the reaction NHN* → N2* + H* on W(110) | harmonic transition-state theory on rev-vdW-DF2 (remark: this method missed its lab check on barriers) | lg(k_fwd/s⁻¹) at 200 °C 2.4 | lg(k_fwd/s⁻¹) at 300 °C 4.3 | lg(k_fwd/s⁻¹) at 400 °C 5.7 | log10 of the reverse rate coefficient in s⁻¹ per surface site at 300 °C, for unit coverages of the reacting species -0.4
transfer of one CH3C(CH2)CH3 ligand from adsorbed Ir(CH3C(CH2)CH3)(CO)3 onto the Al/Ir-terminated IrAl(110) surface to leave adsorbed Ir(CO)3 | harmonic transition-state theory on optB88-vdW//rev-vdW-DF2 (remark: the same calculation in rev-vdW-DF2 missed its lab check on barriers; no saddle, and the path may rise further) | lg(k_fwd/s⁻¹) at 200 °C 11.8 | lg(k_fwd/s⁻¹) at 300 °C 12.1 | lg(k_fwd/s⁻¹) at 400 °C 12.2 | log10 of the reverse rate coefficient in s⁻¹ per surface site at 300 °C, for unit coverages of the reacting species 8.3
surface step CH2C(C)CH* + O* → CH2C(C)C* + OH* on the (10-15) face of ruthenium | harmonic transition-state theory on optB88-vdW//rev-vdW-DF2 (remark: the same calculation in rev-vdW-DF2 missed its lab check on barriers) | log10 of the forward rate constant in s⁻¹ at 200 °C, per site at unit coverages -3.1 | log10 of the forward rate constant in s⁻¹ at 300 °C, per site at unit coverages -0.2 | log10 of the forward rate constant in s⁻¹ at 400 °C, per site at unit coverages 1.8 | log10 of the reverse rate coefficient in s⁻¹ per surface site at 300 °C, for unit coverages of the reacting species 2.2
elementary step *BOC(CH3)(CHC(CH3)(O)) → *acac + *B over Ir(211), acac: acetylacetonate | harmonic transition-state theory on RPBE//rev-vdW-DF2 | lg(k_fwd/s⁻¹) at 200 °C 2.4 | lg(k_fwd/s⁻¹) at 300 °C 4.3 | lg(k_fwd/s⁻¹) at 400 °C 5.7 | log10 of the reverse rate coefficient in s⁻¹ per surface site at 300 °C, for unit coverages of the reacting species 4.8
the reaction CH3CH2C* → CH3CHC* + H* on Pt(111) | harmonic transition-state theory on RPBE//rev-vdW-DF2 | lg(k_fwd/s⁻¹) at 200 °C 1.2 | lg(k_fwd/s⁻¹) at 300 °C 3.3 | lg(k_fwd/s⁻¹) at 400 °C 4.7 | log10 of the reverse rate coefficient in s⁻¹ per surface site at 300 °C, for unit coverages of the reacting species 6.3
TiNF3_ad → TiF3_ad + N_ad on TiN(100) (mixed N and Ti termination) | harmonic transition-state theory on r²SCAN+rVV10//rev-vdW-DF2 (remark: the same calculation in rev-vdW-DF2 missed its lab check on barriers; the saddle has no imaginary mode on a rigid slab) | lg(k_fwd/s⁻¹) at 200 °C -17.9 | lg(k_fwd/s⁻¹) at 300 °C -12.4 | lg(k_fwd/s⁻¹) at 400 °C -8.5 | log10 of the reverse rate coefficient in s⁻¹ per surface site at 300 °C, for unit coverages of the reacting species 12.9
the reaction SiBr* + H* → HBr* + Si* on Si-terminated tetragonal MoSi2(112) | harmonic transition-state theory on RPBE//rev-vdW-DF2 (remark: the surface itself rearranges) | log10 of the forward rate constant in s⁻¹ at 200 °C, per site at unit coverages 0.3 | log10 of the forward rate constant in s⁻¹ at 300 °C, per site at unit coverages 2.6 | log10 of the forward rate constant in s⁻¹ at 400 °C, per site at unit coverages 4.1
the reaction SiHCH3* → SiCH3* + H* on Mo(110) | harmonic transition-state theory on rev-vdW-DF2 (remark: this method missed its lab check on barriers; the saddle is mainly another motion than the bond's breaking) | lg(k_fwd/s⁻¹) at 200 °C 10.1 | lg(k_fwd/s⁻¹) at 300 °C 10.6 | lg(k_fwd/s⁻¹) at 400 °C 10.9 | log10 of the reverse rate coefficient in s⁻¹ per surface site at 300 °C, for unit coverages of the reacting species 7.2